Simulation summary

Formula; Space group; Functional; Crystallographic density Dx [g/cc]; Average nearest-neighbor distance ⟨dNN⟩ [Å]; Cell parameter a [Å]; Length of lattice vector b [Å]; Unit-cell parameter c [Å]; Lattice parameter β (conventional cell) [°]
ordered FeCu2Al0.5In3.5; C2, no. 5; r²SCAN; 7.937; 2.641; 6.301; 12.60; 6.304; 90.80